DFT results

C9H7BrO2 [P1]
functional: r2SCAN+rVV10
elastic stiffness constant C44: 10.7 GPa
elastic stiffness constant C55: 3.0 GPa
elastic stiffness constant C66: 8.5 GPa
elastic stiffness constant C14: -2.0 GPa
elastic stiffness constant C15: 0.3 GPa
elastic stiffness constant C16: 0.4 GPa